Simulation summary

- Ru2Al3 [I4/mmm, no. 139], N interstitial defect: DFT (PBEsol) (remark: not checked against measurements) relative formation energy of N (most stable site = 0) under extreme Ru-rich conditions, at which a native defect forms at no energy cost 0.00 eV, relative formation energy of N (most stable site = 0) under extreme Al-rich conditions, at which a native defect forms at no energy cost 0.00 eV, ΔEf relative to the most stable N site (midpoint chemical potentials) 0.00 eV